Computed values

The reaction GeCl2(g) → GeCl2* (addition to dangling bonds; the Ge atom bridges the two sites) at two bonded surface atoms (bare Si and bare Si) on otherwise H-terminated Si(110) (cell cross-section 1.25 nm² parallel to the surface) was studied in RPBE//r²SCAN+rVV10 (remark: r2SCAN+rVV10 missed its lab check on barriers; a barrierless path may exist; a lower path may exist), where its activation energy from the adsorbed state equals 0.17 eV, its ETS − E(separated reactants) equals -0.19 eV and its activation energy of the reverse reaction equals 0.41 eV. The reaction O-H* + SiMe3(NMe2) → O-SiMe2(NMe2)* + CH4 (first ligand exchange) on α-cristobalite SiO2(101) with 4.9 single silanols per nm² (1.63 nm² cell) was studied in ωB97M-V//r²SCAN+rVV10 (remark: r2SCAN+rVV10 missed its lab check on barriers; a higher saddle may lie on the way), where its activation energy from the adsorbed state equals 2.06 eV, its ETS − E(separated reactants) equals 1.13 eV and its activation energy of the reverse reaction starting from the adsorbed products equals 3.12 eV.